{"formula": "ScHfAu4", "sg": "C2/m", "case": "spin-orbit: if heavy", "xc": "the Boltzmann equation for a metal (on r2SCAN's electron-phonon coupling, with PBEsol's spin-orbit correction)", "intrinsic (phonon-limited) resistivity ρ_e-ph at room temperature (r²SCAN plus SOC correction, if any) [μΩ-cm]": 23.46, "electrical resistivity due to phonon scattering at room temperature in the direction of highest conductivity (r²SCAN plus any spin-orbit coupling correction) [μΩ-cm]": 12.57, "resistivity anisotropy ρ_max/ρ_min (r2SCAN, with any spin-orbit correction)": 11.53, "r2SCAN electron mean free path at room temperature, including any spin-orbit correction [nm]": 13.8, "τ_Drude (300 K, r2SCAN, SOC-corrected where applicable) [fs]": 22.2, "electrical resistivity of a square nanowire 8 nm wide at room temperature (r2SCAN, with any SOC correction) [μΩ-cm]": 24.2}
{"formula": "V2O5", "sg": "Pnma", "case": "wavelength: 248, thickness: 2000, diameter: 80, bias: 5, gap: HSE06, bands: semilocal", "xc": "HSE06, without spin-orbit coupling", "theoretical band gap energy E_g of the photodiode material [eV]": 3.56}
{"formula": "AgInTeSe", "sg": "Pna21", "xc": "r2SCAN+rVV10", "modulus of elasticity in shear [GPa]": 13, "Young's modulus of elasticity [GPa]": 36}
{"formula": "MnV2F6", "sg": "C2/m", "case": "temperature: 300", "xc": "HSE06", "fraction of the scattering of heat-carrying phonons arising from four-phonon (4ph) processes in an HSE06 Boltzmann transport calculation at room temperature [%]": 11.9, "HSE06 BTE mean free path Λ_50 at 50% thermal conductivity accumulation at room temperature [nm]": 22.0}
{"formula": "ordered Mg0.5Zn0.5AlSbTe", "sg": "P21", "xc": "G₀W₀@r2SCAN, before the exciton", "one-shot GW bandgap before subtracting the exciton binding energy [eV]": 2.48}
{"formula": "Sc3TiTa2", "sg": "P4mm", "xc": "r2SCAN", "D_calc [g cm⁻³]": 7.01, "energy relative to competing phases [meV/atom]": 111, "cohesive energy E_c [eV atom⁻¹]": 5.34, "DOS(E_F) [per eV per atom]": 1.17}
{"formula": "TlMnO2", "sg": "P-1", "xc": "r2SCAN", "net spin moment [μB/atom]": 0.00}
{"formula": "Zn2InSbO6", "sg": "R3", "xc": "HSE06", "volume per atom [Å3/atom]": 11.4}